Calculated properties

amorphous HfO2 film with W(110) top and bottom electrodes and 6.2 × 10¹⁴ cm⁻² of extra oxygen, model's 44 W atoms bonded to 14 W in the electrode in a stack | PBEsol on r2SCAN geometries (remark: atoms' shifts narrowly missed their lab check; one small model of the interface; the stack has a lower, rebuilt form) | mean initial-state W 4f BE shift vs. the mean BE inside the electrode 0.00 eV | minimum W 4f initial-state CLS with respect to the average line position in the electrode interior -0.09 eV | W 4f ΔBE (initial state, max) vs. the electrode-interior average 0.08 eV
amorphous Al2O3 film with W(110) top and bottom electrodes and 6.2 × 10¹⁴ cm⁻² of extra oxygen, model's 2 W atoms bonded to six W and three O in the electrode in a stack | PBEsol on r2SCAN geometries (remark: atoms' shifts narrowly missed their lab check; one small model of the interface; the stack has a lower, rebuilt form) | mean initial-state W 4f BE shift vs. the mean BE inside the electrode 0.70 eV | minimum W 4f initial-state CLS with respect to the average line position in the electrode interior 0.65 eV | W 4f ΔBE (initial state, max) vs. the electrode-interior average 0.76 eV